Simulation summary

Within rev-vdW-DF2, NH$_2$(ads) on Ru(0001) at a preadsorbed hfac coverage of 1.3 nm⁻² (1.59 nm² cell, hfac: hexafluoroacetylacetonate) (remark: this method missed its lab check on clean surfaces; the clean surface's cell may differ in width) is found to have a change in adsorption energy from the clean surface (positive if weaker) of -0.05 eV.
Within optB88-vdW//rev-vdW-DF2, CH$_3$ adsorbed on the Mo(321) surface with 2.4 preadsorbed Cp ligands per nm² (1.67 nm² of surface per periodic cell) (remark: the same calculation in rev-vdW-DF2 missed its lab check on clean surfaces; the layer has a lower arrangement that the search missed; the clean surface was searched harder than the layer; the clean surface's cell may differ in width) is found to have a change in adsorption energy from the clean surface (positive if weaker) of 0.39 eV.